We ran HSE06 on Ca2BeWO6 (I4/m) and found that its theoretical least direct gap is 4.41 eV, its density is 5.90 g/cm³ and its energy above competing phases is 196 meV/atom.
When ZrI4 (P2/m) is calculated with PBE, the net moment is 0.00 μB/atom.
When AuCdSn (F-43m) is calculated with r2SCAN, the energy of formation is -0.20 eV/atom.
When Ba2NiO3 (Cmcm) is calculated with r2SCAN+U, the theoretical band gap is 1.78 eV.
We ran r2SCAN+D4 on iodine pentoxide (Cc) and found that its density is 4.87 g/cm³. In experiments on I2O5 (P21/c), the density is 4.98 g/cm³ (298 K).
When MgNiSb (P4/nmm) is calculated with PBEsol, the energy of formation is -0.38 eV/atom.
When MnZn2As2 (P-3m1) is calculated with PBE, the theoretical band gap is 0.00 eV.
When Mn3Si4O12 (P4/nbm) is calculated with r2SCAN+U+rVV10, the energy above competing phases is 50 meV/atom.
When Na3Li5Fe4O12 (C2/m) is calculated with r2SCAN+U, the volume is 9.4 Å³/atom.
We ran r2SCAN on SrPt2Au3 (P6/mmm) and found that its energy of formation is -0.48 eV/atom.
We ran r2SCAN+U on CoAlO3 (P21/c) and found that its shear modulus is 168 GPa and its Young's modulus is 415 GPa.
When K3As7 (P21/m) is calculated with r2SCAN+rVV10, the density is 3.42 g/cm³, the energy above competing phases is 43 meV/atom and the cohesive energy is 2.82 eV/atom.
We ran r2SCAN on LiBiF6 (R-3) and found that its density is 5.19 g/cm³, its energy above competing phases is -108 meV/atom and its cohesive energy is 3.50 eV/atom.
We ran r2SCAN on Nb6Si2B (P-62m) and found that its energy of formation is -0.53 eV/atom.
When LiMnP (P4/nmm) is calculated with r2SCAN, the theoretical band gap is 0.65 eV.
We ran r2SCAN+rVV10 on Ba4Fe2Te5I4 (I4/m) and found that its density is 5.36 g/cm³ and its cohesive energy is 3.84 eV/atom.
When HfAuAl (R3m) is calculated with r2SCAN, the density is 11.75 g/cm³, the cohesive energy is 5.02 eV/atom and the states at Fermi level is 0.36 per eV per atom.
When Lu2Bi2Hf3S12 (C2/m) is calculated with r2SCAN+rVV10, the theoretical excess of a free layer's least direct gap over its band gap is 0.03 eV, the depth of a free layer's highest filled level below the vacuum's is 6.36 eV, the step in the vacuum level across a free layer is 0.00 eV, the theoretical excess of a free layer's band gap over the crystal's is 0.49 eV and the net moment of a free layer is 0 μB per nm².
We ran r2SCAN+rVV10 on manganese telluride (P4222) and found that its largest atomic moment is 4.23 μB, its magnetisation is 0.00 T and its lead of parallel spins over the best other order is -293 meV per magnetic atom. As measured, MnTe (NiAs type, P63/mmc) has an ordered moment of 5 μB (for Mn).
We ran PBEsol on CsB2F7 (P-1) and found that its density is 2.70 g/cm³.
When NaReO3 (Fd-3m) is calculated with r2SCAN, the largest atomic moment is 0.95 μB, the magnetisation is 0.35 T, the size of the spin polarisation at Fermi level is 100 % and the lead of parallel spins over the best other order is 33 meV per magnetic atom.
We ran r2SCAN on Y5RhSi3 (P63/mcm) and found that its net moment is 0.00 μB/atom.
When SrRu2Al9 (P6/mmm) is calculated with r2SCAN, the energy of formation is -0.45 eV/atom.
When CsCoCrSe3 (Cmcm) is calculated with r2SCAN+rVV10, the density is 5.28 g/cm³, the cohesive energy is 3.78 eV/atom and the states at Fermi level is 0.245 per eV per atom.